DFT results

At the DFT-r2SCAN level, Ir₄MgY₂Ge₃ (P-4m2) shows an Ir–Ge nearest-neighbor distance of 2.42 angstrom, a Mg–Ir nearest-neighbor distance of 2.58 angstrom and an Y–Ir nearest-neighbor distance of 3.13 angstrom.
According to DFT-r2SCAN, Eu(OH)3 (P63/m) has a spin splitting between the valence band edges of 0.21 eV and an absolute difference between majority- and minority-spin CBM energies of 3.73 eV.